First-principles data

crystal & symmetry & case & theory & remark & result \\
\hline
4H-silicon carbide & - & rhodium substitutional on carbon, 4H, C(k) site, q = -1, off-center Rh, no phonon-carrier scattering, n_def = 1×10²⁰ cm⁻³ & HSE06 (partly with r²SCAN force constants) + T-matrix and Boltzmann transport & the same calculation in r2SCAN missed its lab check on dopants that give free carriers; from a small supercell, whose images affect the defect strongly & average phonon-defect scattering rate at 2 THz due to the mass difference only 0.94 ns⁻¹; average phonon-defect scattering rate at 3 THz due to the mass difference only 6.9 ns⁻¹; average phonon-defect scattering rate at 4 THz due to the mass difference only 42 ns⁻¹; average phonon-defect scattering rate at 6 THz due to the mass difference only 370 ns⁻¹; average phonon-defect scattering rate at 8 THz due to the mass difference only 88 ns⁻¹; average phonon-defect scattering rate at 12 THz due to the mass difference only 73 ns⁻¹ \\
ZnInGaO4 & R3m & V on In's site, ordered model, charge +1, 1 unpaired electron, no free-carrier scattering, 1e20 defects/cm³ & PBEsol (partly with r²SCAN force constants) + T-matrix and Boltzmann transport & the same calculation in r2SCAN missed its lab check on dopants that give free carriers; leaves out scattering by the defect's spin or reorientation; the change in the bonds probably reaches beyond the atoms calculated; the real, disordered material conducts heat much less well; sensitive to a small gap between the defect's levels & average phonon-defect scattering rate at 0.5 THz due to the mass difference only 0.0053 ns⁻¹; average phonon-defect scattering rate at 1 THz due to the mass difference only 0.081 ns⁻¹; average phonon-defect scattering rate at 1.5 THz due to the mass difference only 0.41 ns⁻¹; average phonon-defect scattering rate at 2 THz due to the mass difference only 0.92 ns⁻¹; average phonon-defect scattering rate at 3 THz due to the mass difference only 10 ns⁻¹; average phonon-defect scattering rate at 4 THz due to the mass difference only 18 ns⁻¹ \\